Relaxed structures from a DFT study of the ligand transfer F* + SiBr4 → Br* + SiFBr3, which hands Br to a top Ga atom (originally bonded to 3 F and 2 O) on fluorinated β-Ga2O3(010), with 11.6 F per nm²

They can include metastable forms and reference structures, such as a clean host or a free molecule. Learned potentials proposed many of the starting structures, and made any amorphous part.

A slab (Br4F32Ga48O56Si), relaxed in r2SCAN+rVV10 with the first 48 atoms held:
141
Lattice="11.595 0 0 -2.9132 11.8541 0 0 0 27.5" pbc="T T F"
F 0.421 1.846 6.002
F 6.207 1.847 6.006
F 2.45 10.017 6.001
F 8.243 10.016 6
F 1.438 5.93 6.186
F 7.235 5.929 6.186
F 4.337 5.929 6.371
F 10.134 5.93 6.371
Ga 0.072 5.023 7.224
Ga 5.868 5.022 7.224
Ga 2.802 6.839 7.224
Ga 8.6 6.838 7.224
F 1.545 0.019 7.572
F 7.342 0.02 7.572
Ga 1.18 1.976 7.566
Ga 6.975 1.976 7.567
O 1.456 3.825 7.609
F 4.438 3.794 7.647
O 7.253 3.825 7.608
F 10.237 3.793 7.646
O 1.418 8.035 7.608
O 7.216 8.034 7.609
F -1.565 8.067 7.646
F 4.232 8.066 7.645
Ga 1.692 9.885 7.566
Ga 7.489 9.884 7.566
F 1.327 11.842 7.574
F 7.126 11.844 7.573
O 0.003 5.939 8.832
O 2.871 5.923 8.832
O 5.801 5.938 8.832
O 8.669 5.922 8.832
O 2.711 2.022 8.922
O 8.508 2.022 8.923
Ga 2.882 4.02 8.894
Ga 8.68 4.019 8.893
Ga -0.009 7.841 8.893
Ga 5.79 7.84 8.894
O 0.161 9.838 8.921
O 5.959 9.839 8.92
Ga 4.268 1.071 9.055
Ga 10.066 1.071 9.054
O 0.104 1.823 9.086
O 5.9 1.823 9.087
O 2.77 10.037 9.085
O 8.567 10.038 9.085
Ga -1.396 10.79 9.053
Ga 4.402 10.79 9.053
Ga -0.036 4.848 10.319
Ga 5.763 4.847 10.322
Ga 2.91 7.012 10.323
Ga 8.707 7.014 10.316
O 4.156 3.97 10.375
O 9.955 3.965 10.376
O -1.284 7.895 10.372
O 4.515 7.893 10.376
O 1.538 3.849 10.467
O 7.334 3.843 10.474
O 1.338 8.015 10.471
O 7.133 8.015 10.466
O 4.263 0.067 10.596
O 10.064 0.065 10.593
Ga 1.34 1.858 10.558
Ga 7.14 1.852 10.565
Ga 1.533 10.009 10.562
Ga 7.325 10.007 10.559
O -1.389 11.803 10.581
O 4.409 11.795 10.593
Ga 2.979 4.079 11.889
Ga 8.784 4.069 11.894
O 0.056 5.871 11.859
O 5.86 5.868 11.863
O 2.804 5.992 11.864
O 8.612 5.983 11.85
Ga -0.106 7.788 11.887
Ga 5.691 7.785 11.892
O 2.791 2.083 11.989
O 8.588 2.08 11.994
O 0.088 9.779 11.982
O 5.881 9.783 11.989
Ga 4.364 1.078 12.15
Ga 10.16 1.074 12.149
O 5.978 1.937 12.089
O 0.163 1.97 12.071
O 2.698 9.919 12.084
O 8.502 9.901 12.071
Ga -1.485 10.778 12.117
Ga 4.309 10.784 12.145
O 4.213 4.115 13.366
O 10.002 4.119 13.396
Ga 0.045 4.856 13.388
Ga 5.846 4.858 13.396
Ga 2.812 6.997 13.401
Ga 8.617 7.012 13.369
O 4.446 7.74 13.369
O -1.342 7.755 13.36
Ga 1.438 1.915 13.542
O 1.611 3.924 13.511
O 7.398 3.907 13.534
O 7.05 7.941 13.495
O 1.263 7.954 13.533
O 1.464 0.01 13.601
Ga 7.249 1.893 13.578
Ga 1.433 9.96 13.569
Ga 7.238 9.955 13.555
O 4.313 0.012 13.665
O 10.135 0.007 13.654
O 4.361 11.842 13.664
F 5.677 2.106 14.776
F -0.085 2.156 14.789
F 2.998 9.743 14.78
F 8.79 9.663 14.778
O 0.007 9.755 14.848
O 2.821 2.138 14.864
O 8.669 2.113 14.861
Ga 3.131 3.974 14.884
Ga 8.876 3.973 14.887
F 0.078 5.945 14.864
F 2.768 5.919 14.898
F 5.892 5.937 14.884
F 8.566 5.955 14.852
Ga -0.264 7.908 14.877
Ga 5.539 7.873 14.875
O 5.852 9.708 14.857
Ga -1.407 10.924 15.2
Ga 4.163 0.944 15.268
Ga 10.089 0.95 15.283
Ga 4.514 10.905 15.263
F -2.883 11.798 16.048
F 2.738 0.026 16.279
F 5.917 11.8 16.283
F 4.032 4.087 16.383
F 4.747 7.773 16.432
F 9.394 4.234 16.538
F -0.934 7.747 16.481
Br 5.787 0 16.879
F 10.386 1.895 17.209
Br 0.916 4.194 17.426
Si -0.336 2.662 18.336
Br 0.898 1.106 19.23
Br 9.852 3.494 19.753

A slab (Br4F32Ga48O56Si), relaxed in r2SCAN+rVV10 with the first 48 atoms held:
141
Lattice="11.595 0 0 -2.9132 11.8541 0 0 0 27.5" pbc="T T F"
F 0.421 1.846 6.002
F 6.207 1.847 6.006
F 2.45 10.017 6.001
F 8.243 10.016 6
F 1.438 5.93 6.186
F 7.235 5.929 6.186
F 4.337 5.929 6.371
F 10.134 5.93 6.371
Ga 0.072 5.023 7.224
Ga 5.868 5.022 7.224
Ga 2.802 6.839 7.224
Ga 8.6 6.838 7.224
F 1.545 0.019 7.572
F 7.342 0.02 7.572
Ga 1.18 1.976 7.566
Ga 6.975 1.976 7.567
O 1.456 3.825 7.609
F 4.438 3.794 7.647
O 7.253 3.825 7.608
F 10.237 3.793 7.646
O 1.418 8.035 7.608
O 7.216 8.034 7.609
F -1.565 8.067 7.646
F 4.232 8.066 7.645
Ga 1.692 9.885 7.566
Ga 7.489 9.884 7.566
F 1.327 11.842 7.574
F 7.126 11.844 7.573
O 0.003 5.939 8.832
O 2.871 5.923 8.832
O 5.801 5.938 8.832
O 8.669 5.922 8.832
O 2.711 2.022 8.922
O 8.508 2.022 8.923
Ga 2.882 4.02 8.894
Ga 8.68 4.019 8.893
Ga -0.009 7.841 8.893
Ga 5.79 7.84 8.894
O 0.161 9.838 8.921
O 5.959 9.839 8.92
Ga 4.268 1.071 9.055
Ga 10.066 1.071 9.054
O 0.104 1.823 9.086
O 5.9 1.823 9.087
O 2.77 10.037 9.085
O 8.567 10.038 9.085
Ga -1.396 10.79 9.053
Ga 4.402 10.79 9.053
Ga 5.763 4.845 10.318
Ga -0.036 4.853 10.325
Ga 2.909 7.013 10.322
Ga 8.706 7.014 10.319
O 4.156 3.969 10.374
O 9.957 3.967 10.366
O -1.283 7.894 10.374
O 4.515 7.894 10.376
O 1.538 3.849 10.469
O 7.334 3.842 10.47
O 1.339 8.018 10.471
O 7.133 8.015 10.468
O 4.262 0.067 10.597
O 10.065 0.062 10.593
Ga 7.141 1.85 10.564
Ga 1.339 1.858 10.559
Ga 1.533 10.009 10.563
Ga 7.328 10.006 10.56
O -1.39 11.802 10.583
O 4.41 11.793 10.592
Ga 2.978 4.079 11.888
Ga 8.785 4.067 11.88
O 0.069 5.876 11.864
O 5.861 5.868 11.858
O 2.812 5.994 11.865
O 8.606 5.984 11.853
Ga -0.107 7.787 11.891
Ga 5.691 7.782 11.891
O 2.789 2.083 11.991
O 8.589 2.074 11.986
O 0.084 9.779 11.986
O 5.883 9.778 11.993
Ga 4.363 1.08 12.149
Ga 10.16 1.072 12.149
O 5.978 1.938 12.086
O 0.166 1.964 12.074
O 2.697 9.923 12.085
O 8.503 9.899 12.076
Ga -1.487 10.781 12.122
Ga 4.311 10.784 12.145
O 10.014 4.122 13.343
O 4.225 4.103 13.359
Ga 5.859 4.845 13.382
Ga 0.049 4.867 13.405
Ga 2.814 7.006 13.396
Ga 8.62 6.986 13.388
O -1.345 7.741 13.37
O 4.454 7.741 13.372
Ga 1.436 1.918 13.548
O 1.616 3.928 13.519
O 7.414 3.902 13.519
O 7.062 7.93 13.514
O 1.267 7.967 13.528
O 1.459 0.01 13.611
Ga 7.253 1.9 13.573
Ga 1.426 9.962 13.569
Ga 7.236 9.951 13.556
O 4.31 0.012 13.665
O 10.134 0.003 13.653
O 4.359 11.847 13.662
F -0.074 2.14 14.8
F 5.681 2.106 14.778
O 8.69 2.116 14.848
F 2.997 9.739 14.784
F 8.781 9.68 14.799
O 2.825 2.144 14.865
Ga 3.145 3.98 14.873
Ga 8.937 3.965 14.873
F 2.812 5.926 14.889
F 5.892 5.914 14.879
F 8.569 5.915 14.885
F 0.151 5.979 14.861
Ga -0.265 7.911 14.884
Ga 5.553 7.865 14.875
O 5.846 9.705 14.854
O 0.002 9.757 14.857
Ga -1.42 10.93 15.213
Ga 4.155 0.941 15.268
Ga 10.098 0.945 15.282
Ga 4.507 10.902 15.253
F 8.681 11.822 16.082
F 10.121 4.211 16.18
F 2.716 0.031 16.286
F 5.892 11.803 16.271
F 3.972 4.077 16.417
F -1.008 7.748 16.458
F 4.827 7.742 16.461
Br 2.855 11.849 16.878
F 10.061 1.963 17.314
Br 7.385 3.776 17.343
Si 9.199 2.906 18.3
Br 10.479 4.371 19.24
Br 8.441 1.486 19.784

A slab (BrF31Ga48O56), relaxed in r2SCAN+rVV10 with the first 48 atoms held:
136
Lattice="11.595 0 0 -2.9132 11.8541 0 0 0 27.5" pbc="T T F"
F 0.421 1.846 6.002
F 6.207 1.847 6.006
F 2.45 10.017 6.001
F 8.243 10.016 6
F 1.438 5.93 6.186
F 7.235 5.929 6.186
F 4.337 5.929 6.371
F 10.134 5.93 6.371
Ga 0.072 5.023 7.224
Ga 5.868 5.022 7.224
Ga 2.802 6.839 7.224
Ga 8.6 6.838 7.224
F 1.545 0.019 7.572
F 7.342 0.02 7.572
Ga 1.18 1.976 7.566
Ga 6.975 1.976 7.567
O 1.456 3.825 7.609
F 4.438 3.794 7.647
O 7.253 3.825 7.608
F 10.237 3.793 7.646
O 1.418 8.035 7.608
O 7.216 8.034 7.609
F -1.565 8.067 7.646
F 4.232 8.066 7.645
Ga 1.692 9.885 7.566
Ga 7.489 9.884 7.566
F 1.327 11.842 7.574
F 7.126 11.844 7.573
O 0.003 5.939 8.832
O 2.871 5.923 8.832
O 5.801 5.938 8.832
O 8.669 5.922 8.832
O 2.711 2.022 8.922
O 8.508 2.022 8.923
Ga 2.882 4.02 8.894
Ga 8.68 4.019 8.893
Ga -0.009 7.841 8.893
Ga 5.79 7.84 8.894
O 0.161 9.838 8.921
O 5.959 9.839 8.92
Ga 4.268 1.071 9.055
Ga 10.066 1.071 9.054
O 0.104 1.823 9.086
O 5.9 1.823 9.087
O 2.77 10.037 9.085
O 8.567 10.038 9.085
Ga -1.396 10.79 9.053
Ga 4.402 10.79 9.053
Ga 5.764 4.847 10.322
Ga -0.036 4.851 10.323
Ga 2.908 7.013 10.322
Ga 8.707 7.01 10.322
O 4.156 3.971 10.375
O 9.956 3.967 10.373
O -1.285 7.894 10.373
O 4.515 7.891 10.375
O 7.334 3.843 10.472
O 1.539 3.851 10.468
O 1.337 8.018 10.471
O 7.133 8.01 10.468
O 4.261 0.068 10.597
O 10.063 0.057 10.584
Ga 1.344 1.86 10.557
Ga 7.139 1.85 10.564
Ga 1.533 10.01 10.564
Ga 7.328 10.001 10.558
O -1.392 11.803 10.583
O 4.409 11.792 10.596
Ga 2.982 4.082 11.891
Ga 8.783 4.068 11.891
O 0.063 5.879 11.859
O 5.862 5.865 11.866
O 2.809 5.996 11.866
O 8.608 5.981 11.859
Ga -0.112 7.793 11.891
Ga 5.689 7.779 11.891
O 2.789 2.087 11.989
O 8.587 2.079 11.985
O 0.084 9.782 11.985
O 5.883 9.774 11.989
Ga 10.159 1.079 12.123
O 5.976 1.938 12.087
O 0.164 1.971 12.07
O 2.696 9.922 12.086
O 8.507 9.89 12.069
Ga -1.488 10.782 12.123
Ga 4.311 10.781 12.15
Ga 4.36 1.08 12.151
O 4.22 4.112 13.367
O 10.02 4.114 13.368
Ga 5.858 4.85 13.398
Ga 0.052 4.875 13.396
Ga 2.814 7.011 13.398
Ga 8.619 6.985 13.395
O -1.349 7.747 13.367
O 4.451 7.749 13.367
Ga 1.433 1.922 13.546
O 1.611 3.929 13.516
O 7.412 3.9 13.535
O 7.06 7.932 13.515
O 1.259 7.96 13.535
Ga 7.239 9.939 13.546
O 1.451 0.015 13.61
Ga 7.242 1.896 13.575
Ga 1.429 9.964 13.574
O 7.221 11.845 13.61
O 4.31 0.016 13.667
O 4.362 11.844 13.666
F 5.673 2.113 14.779
F -0.106 2.164 14.8
F 2.997 9.746 14.779
F 8.778 9.696 14.798
O -0.001 9.762 14.85
O 2.819 2.143 14.858
O 8.672 2.098 14.85
Ga 8.941 3.947 14.885
Ga 3.132 3.983 14.879
F 2.783 5.928 14.884
F 5.888 5.933 14.884
F 8.579 5.91 14.879
F 0.09 5.951 14.88
Ga -0.27 7.914 14.884
Ga 5.539 7.877 14.879
O 5.852 9.718 14.857
Ga 10.088 0.923 15.215
Ga -1.417 10.938 15.214
Ga 4.157 0.948 15.271
Ga 4.514 10.912 15.271
F 11.592 0.004 16.062
F 2.726 0.033 16.286
F 5.948 11.827 16.286
F 3.925 4.083 16.432
F 4.748 7.778 16.432
F 9.695 4.088 16.451
F -1.025 7.775 16.451
Br 5.794 0.002 16.877
